With MGGAC, we obtain for MoAsF6 (R-3) a magnetic moment of 0.38 μ_B/atom. With DFT (LDA), we obtain for CrSiSe3 (R-3) a magnetic moment of 0.60 μ_B/atom. With DFT (r2SCAN), we obtain for TaMoFe4 (P-3m1) (biaxially strained by +2.4% in the (0001) plane) a magnetic moment of 1.44 μ_B/atom. Calculations on Co2Pt7 (P-31m) (on the lattice of Rh2Pt7) with DFT (PBEsol) yield a magnetic moment of 0.69 μ_B/atom.